Calculated properties

formula, space group, system, method, remark, result
ordered Hf₀.₅Zr₀.₅O₂, #7, "Si-for-Hf substitution, overall spin moment 1 μB when the defect charge is -1, 0 μB when it is -2", HISS, the host also self-traps holes; such values missed their lab check, photoluminescence linewidth at 0 K for recombination of a valence-band hole with the defect in charge state -2 0.65 eV
beta-Si3N4, P63/m, "Mg on Si's site next to Si on N's site, on the N site with 3 Si neighbours at a mean 1.73 Å, net spin 0 μB at charge +1 and 1 μB at charge 0", HSE06, such values missed their lab check, emission FWHM at 0 K for electron capture in charge state +1 0.54 eV; photoluminescence linewidth at 0 K for recombination of a valence-band hole with the defect in charge state 0 0.53 eV
Si, -, "Zn-Zn pair (Zn_Si–Zn_Si), overall spin moment 2 μB when the defect charge is 0, 1 μB when it is -1", DD-r²SCAN, the spin is unsure; such values missed their lab check, emission FWHM at 0 K for electron capture in charge state 0 0.07 eV; photoluminescence linewidth at 0 K for recombination of a valence-band hole with the defect in charge state -1 0.08 eV
alpha-Al2O3, R-3c, "interstitial Pt, net spin 0 μB at charge +4 and 1 μB at charge +3", DD-r²SCAN, the same atoms are lower as another defect; an unsure charge correction; such values missed their lab check, emission FWHM at 0 K for electron capture in charge state +4 0.92 eV; photoluminescence linewidth at 0 K for recombination of a valence-band hole with the defect in charge state +3 0.84 eV
HfO₂, #29, "N-for-O substitution, O site type: 3 × Hf at mean 2.10 Å, spin polarization 1 μB at q = +2 and 0 μB at q = +1, metastable minimum used for q = +2", DD-r²SCAN, such values missed their lab check, emission FWHM at 0 K for electron capture in charge state +2 0.57 eV
4H-SiC, P63mc, "Al on C's site, on the hexagonal site of C, net spin 2 μB at charge +1 and 1 μB at charge 0", HSE06, the same atoms are lower as another defect; the spin is unsure; such values missed their lab check, emission FWHM at 0 K for electron capture in charge state +1 0.37 eV; photoluminescence linewidth at 0 K for recombination of a valence-band hole with the defect in charge state 0 0.38 eV
monoclinic ZrO₂, -, "C at an interstitial site, spin state with total moment 0 μB for defect charge +4 and 1 μB for defect charge +3, metastable form of the defect at charge +3", DD-r²SCAN, one charge is never the lowest (negative U); such values missed their lab check, emission FWHM at 0 K for electron capture in charge state +4 0.49 eV
cubic In₂O₃, -, "Zn-vacancy pair (Zn_In–V_In), on In bonded to 6 O at 2.18 Å on average and In bonded to 6 O at 2.19 Å on average, magnetization 3 μB per cell at charge +1 and 2 μB per cell at charge 0", r2SCAN, the same atoms are lower as another defect; the spin is unsure; such values missed their lab check, emission FWHM at 0 K for electron capture in charge state +1 0.32 eV
GaAs, -, "Mo at an interstitial site, overall spin moment 1 μB when the defect charge is +1, 0 μB when it is 0", r2SCAN, such values missed their lab check, emission FWHM at 0 K for electron capture in charge state +1 0.11 eV; photoluminescence linewidth at 0 K for recombination of a valence-band hole with the defect in charge state 0 0.11 eV
diamond (C), -, "Si-H pair (Si_C–Hᵢ), spin state with total moment 1 μB for defect charge 0 and 0 μB for defect charge -1, metastable form of the defect at charge -1", r2SCAN, the pair isn't bound at some charges; such values missed their lab check, emission FWHM at 0 K for electron capture in charge state 0 0.29 eV; photoluminescence linewidth at 0 K for recombination of a valence-band hole with the defect in charge state -1 0.27 eV
MgO, Fm-3m, "Mn on Mg's site, net spin 4 μB at charge +1 and 5 μB at charge 0", r2SCAN, such values missed their lab check, emission FWHM at 0 K for electron capture in charge state +1 0.83 eV
sinoite (Si₂N₂O), -, "Fe-for-Si substitution, overall spin moment 3 μB when the defect charge is +1, 4 μB when it is 0", HISS, the spin is unsure; such values missed their lab check, emission FWHM at 0 K for electron capture in charge state +1 0.67 eV
cubic Y2O3, Ia-3, "F on O's site, net spin 1 μB at charge 0 and 0 μB at charge -1, in a metastable form at charge 0", DD-r²SCAN, it has rearranged away from the named sites; the host also self-traps holes; such values missed their lab check, photoluminescence linewidth at 0 K for recombination of a valence-band hole with the defect in charge state -1 0.48 eV